Compound & Case & Theory & Remark & Initial-state Bader charge of Hf (no core hole) [e] & Atoms-in-molecules (AIM) charge on Hf with the core vacancy present and its charge counted [e] \\
\hline
HfO$_2$($\bar{1}$11) (monoclinic, clean surface) & surface Hf atom (bonded to 6 O, and to N of the adsorbate; 1.2 Å below the adsorbate-free surface's top heavy atom) beside reacted SiMe2(NMe2)2 (split into C4H12NSi (on Hf and O) and C2H6N (on Hf)), coverage = 0.76/nm2 & r2SCAN on r2SCAN+rVV10 geometries & other products may be lower & 2.59 & 2.69 \\